Task: estimate the HSE result for an interfacial N dangling bond backed by three Ga, with F added, in Si$_3$N$_4$ on the polar faces of GaN (1.0 Å into the GaN from interface 2, the N face, (000-1), of GaN against Si3N4) (remark: one site in one model; a lower structure may be missing; the passivant doesn't stay bonded at the defect; the defect moves or rebonds away from this site; a nearby site is lower; a lower state of another sort isn't counted; its depth differs with its charge; this method missed its lab check).
Answer: energy of the 0/-1 transition level relative to the valence-band edge of GaN 1.04 eV

Task: estimate the TASK result for an Al vacancy in the interfacial region of pseudomorphic Al$_{0.25}$Ga$_{0.75}$N on GaN(0001) (3.5 Å into the Al0.25Ga0.75N from interface 2, the N face, (000-1), of GaN against Al0.25Ga0.75N, at a site bonded to 4 N) (remark: one site in one model; the defect moves or rebonds away from this site; the same calculation in HSE06 missed its lab check).
Answer: energy of the +3/0 transition level relative to the valence-band edge of GaN 0.08 eV